We ran PBE on trigonal As2 Mg4 O9 in P-3, trigonal (at 6 GPa) (remark: doubtful) and found that its hole eff. mass (directional harmonic avg.) is 2.357 m₀.
When trigonal Mo1 S2 Se2 W1 in P3m1, trigonal (+1% biaxial strain in the (0001) plane, other dimensions held) is calculated with LDA, the hole eff. mass (directional harmonic avg.) is 0.685 m₀.